monoclinic ZrO2 in P21/c, C on O's site next to Cl on O's site, charge -2, spin 1/2, on the O site with 4 Zr at a mean 2.21 Å and the O site with 3 Zr at a mean 2.09 Å, about C1 symmetry, nucleus: Zr with 7 O at 2.06 to 2.28 Å, 3.11 Å from the atom with the most spin by r2SCAN on HSE06 geometries (remark: hardly checked against measurements for such a metal; the orbital term is left out, and may be large; the isotropic part lacks core polarization; in a test radical the isotropic part was over 25% off the all-electron value) => axial ⁹¹Zr hyperfine coupling b (A∥ = a + 2b) -6.79 MHz